HSE06 hybrid DFT gives monoclinic P21/c Hf0.5Zr0.5O2 with 12.5% of the cation sites substituted by W and 6.25% left vacant for charge compensation (stress-free, one quasi-random Zr14Hf12W4O64 cell) an εr^S (static, mean) of 18.7, a smallest principal component of the clamped static dielectric tensor of 16.2, an intermediate principal static κ at fixed strain of 19.7 and a maximum principal value of the clamped static dielectric tensor (constant strain) of 20.2.